An O atom (bonded to 2 In and 1 Ga; 3.72 Å from the defect) at an O vacancy (charge +2; the missing O was bonded to 1 In, 1 Ga and 2 Zn; nearest metals Zn at 2.1 Å, In at 2.2 Å, Zn at 2.3 Å, Ga at 2.6 Å and Ga at 3.6 Å) in amorphous InGaZnO₄ quenched at 3 K/ps was studied in r²SCAN (remark: not checked against measurements; a learned potential made the glass; includes a lasting rearrangement of the glass; without the cell's charged background, about 0.2 eV higher per unit of positive charge; with the core hole its sign may differ), where its initial-state contribution to the O 1s binding energy shift from the average over O atoms in the defect-free film equals -0.34 eV and its defect-induced initial-state shift in the O 1s binding energy of the same atom equals -0.25 eV.